Simulation summary

Calculations on a surface Zr atom (bonded to 6 O, and to I of the adsorbate; 1.7 Å below the adsorbate-free surface's top heavy atom) beside reacted HI (split into I (on Zr) and H (on O)) on ZrO2(-111) (monoclinic, hydroxylated, bridging OH at 4.5 nm⁻²) (θ = 0.75 nm⁻²) with r2SCAN+rVV10 (remark: other products may be lower) yield a shortest Zr-O bond distance of 2.07 Å, a maximum bond distance r_max(Zr–O) of 2.25 Å and a distance from surface Zr to the bonded I atom of the adsorbate of 3.06 Å.